First-principles data

| Crystal | System | Functional | Mean bond length from Hf to the ligand's phenolic O [Å] | Mean bond length from Hf to the ligand's carbonyl O [Å] | Mean bond length from Hf to hydroxide [Å] | Mean bond length from Hf to water [Å] | Number of hydrogen bonds donated to the outer waters | Number of hydrogen bonds accepted from the outer waters |
|---|---|---|---|---|---|---|---|---|
| [Hf(C<sub>6</sub>H<sub>5</sub>O<sub>3</sub>)(OH)<sub>3</sub>(H<sub>2</sub>O)<sub>2</sub>](aq) | pentagonal bipyramidal, singlet, ligand bound by 1 carbonyl O and 1 phenolic O; ligand, in any protonation state: maltolate | B3LYP-D4/C-PCM with 12 explicit outer waters | 2.214 | 2.246 | 2.094 | 2.279 | 5 | 8 |